DFT results

* Co [P63/mmc], cleavage through a sheet of Ta on Co sites in the (0001) plane, 4.78 Ta per nm² or 1 per 4 primitive cells of the plane, neutral cell, cut between atomic planes 1.98 Å apart: r²SCAN on rescaled PBEsol geometries (remark: not checked against measurements) W_sep(with Ta) − W_sep(pure) per Ta atom for rigid cleavage 0.10 eV, peak tensile stress in unrelaxed cleavage, approximated by the stress at PBEsol's peak-stress opening 33.6 GPa, relative change in cohesive strength vs. the pure crystal (estimated at the separation where the PBEsol traction peaks) -3.2 %